Formula & Symmetry & Method & Mean bond length between the In site and its 8 nearest neighbours [Å] \\
\hline
monoclinic CuInTe$_{2}$ & Pm, no. 6 & rev-vdW-DF2 & 2.946 \\